First-principles data

* 3R-CuInO₂, biaxial ε_∥ = +1.5%, (0001) plane: DFT (PBE) lattice constant a 3.410 Å, lattice constant c 17.31 Å, density 6.013 g/cm³, mean distance to the nearest neighbour 1.939 Å, shortest distance from O to its first shell of neighbours 1.843 Å, longest distance from O to its first shell of neighbours 1.843 Å; vs measured: unstrained CuInO2 (delafossite, R-3m): a = 3.292, c = 17.388 Å